Simulation summary

compound & case & method & remark & ¹⁷⁷Hf principal hyperfine coupling constant (smallest in magnitude) [MHz] & principal component of A(¹⁷⁷Hf) with the second-largest magnitude [MHz] & ¹⁷⁷Hf A-tensor eigenvalue of largest magnitude [MHz] \\
\hline
baddeleyite-type HfO2 & W–Si defect pair (W(Hf)–Si(Hf)), charge +1, spin 1/2, about C1 symmetry, nucleus: Hf with 7 O at 2.07 to 2.24 Å, 3.47 Å from the atom with the most spin & HSE06 & hardly checked against measurements for such a metal; the isotropic part lacks core polarization & 8.88 & 9.57 & 11.0 \\